Computed values

At the DFT-r2SCAN level, Zr2TaIn (P4/mmm) shows a free-carrier plasma frequency of 4.14 eV, a root-mean-square Fermi velocity of 3.94 ×10⁵ m/s, a resistivity–mean free path product (ρλ) of 11.8 ×10⁻¹⁶ Ω m², a lowest Drude plasma frequency of 2.57 eV, a largest principal plasma frequency of 4.74 eV and a resistivity–mean free path product along the best axis of 9.27 ×10⁻¹⁶ Ω m².

At the r²SCAN+U+rVV10 level, silver lead manganese bromide (Ag$_{2}$PbMnBr$_{8}$) (P2/m, No. 10) shows a free-carrier plasma frequency of 1.24 eV, a root-mean-square Fermi velocity of 1.70 ×10⁵ m/s, a resistivity–mean free path product (ρλ) of 59.6 ×10⁻¹⁶ Ω m², a lowest Drude plasma frequency of 0.56 eV, a largest principal plasma frequency of 1.51 eV and a resistivity–mean free path product along the best axis of 40.4 ×10⁻¹⁶ Ω m².

At the DFT-r2SCAN level, BaAl3 (Pmma) shows a free-carrier plasma frequency of 4.05 eV, a root-mean-square Fermi velocity of 7.48 ×10⁵ m/s, a resistivity–mean free path product (ρλ) of 23.7 ×10⁻¹⁶ Ω m², a lowest Drude plasma frequency of 2.43 eV, a largest principal plasma frequency of 4.81 eV and a resistivity–mean free path product along the best axis of 17.1 ×10⁻¹⁶ Ω m².

At the DFT-r2SCAN level, Sc$_{2}$B$_{3}$C$_{2}$ (Cmmm, No. 65) shows a free-carrier plasma frequency of 4.73 eV, a root-mean-square Fermi velocity of 5.62 ×10⁵ m/s, a resistivity–mean free path product (ρλ) of 13.1 ×10⁻¹⁶ Ω m², a lowest Drude plasma frequency of 4.34 eV, a largest principal plasma frequency of 5.29 eV and a resistivity–mean free path product along the best axis of 10.5 ×10⁻¹⁶ Ω m².

According to DFT-r2SCAN, Fe3Co (Cmmm) has a free-carrier plasma frequency of 6.15 eV, a root-mean-square Fermi velocity of 6.63 ×10⁵ m/s, a resistivity–mean free path product (ρλ) of 10.4 ×10⁻¹⁶ Ω m², a lowest Drude plasma frequency of 6.00 eV, a largest principal plasma frequency of 6.25 eV and a resistivity–mean free path product along the best axis of 9.64 ×10⁻¹⁶ Ω m².

According to DFT-r2SCAN, calcium cobalt tin germanide (CaCo$_{4}$Sn$_{2}$Ge$_{4}$) (I$\bar{4}$2m, No. 121) has a free-carrier plasma frequency of 2.50 eV, a root-mean-square Fermi velocity of 3.16 ×10⁵ m/s, a resistivity–mean free path product (ρλ) of 26.8 ×10⁻¹⁶ Ω m², a lowest Drude plasma frequency of 1.82 eV, a largest principal plasma frequency of 2.78 eV and a resistivity–mean free path product along the best axis of 22.4 ×10⁻¹⁶ Ω m².

According to DFT-r2SCAN, barium rhodium phosphide (BaRhP) (Cmce, No. 64) has a free-carrier plasma frequency of 2.29 eV, a root-mean-square Fermi velocity of 2.45 ×10⁵ m/s, a resistivity–mean free path product (ρλ) of 26.8 ×10⁻¹⁶ Ω m², a lowest Drude plasma frequency of 1.65 eV, a largest principal plasma frequency of 2.59 eV and a resistivity–mean free path product along the best axis of 22.7 ×10⁻¹⁶ Ω m².

According to DFT-r2SCAN, the Y-Au-In compound Y$_{2}$AuIn (Amm2, No. 38) has a free-carrier plasma frequency of 3.43 eV, a root-mean-square Fermi velocity of 4.30 ×10⁵ m/s, a resistivity–mean free path product (ρλ) of 18.9 ×10⁻¹⁶ Ω m², a lowest Drude plasma frequency of 2.02 eV, a largest principal plasma frequency of 5.01 eV and a resistivity–mean free path product along the best axis of 9.55 ×10⁻¹⁶ Ω m².